Simulation summary

Tb2PrK3Te6 (C2/m) by r2SCAN+rVV10 → average electron effective mass 0.48 mₑ
CsIrP2O8 (C2/m) by r²SCAN → average electron effective mass 4.00 mₑ
CuPbRbCl6 (C2) by r2SCAN+rVV10 → average electron effective mass 38.00 mₑ
AlAs (P4_2/mnm) by r²SCAN → average electron effective mass 0.31 mₑ [expt.: AlAs (F-43m): electron mass 0.35 m_e (density-of-states, approximate)]